crystal	system	theory	remark	binding energy Eb of the zirconium 3d5/2 level with respect to the vacuum level of the surface without adsorbates (calibrated to one measured line) [eV]
clean m-ZrO₂(1̄11)	surface Zr atom (bonded to 6 O, and to N of the adsorbate; 1.1 Å below the adsorbate-free surface's top heavy atom; one of 4 alike) beside the adsorbed product of the step Hf(NMe2)3* → Hf(NMe2)2* + NMe2* (earlier: Hf(NMe2)4 dissociates at its bond to NMe2), adsorbate coverage of 0.75 per nm²	PBEsol ΔSCF on r²SCAN+rVV10 geometries	its lab check passed, but had no case like this; its calibration, in a metal, may not carry over; the product may have lower forms; less sure for a transition metal in a compound	186.27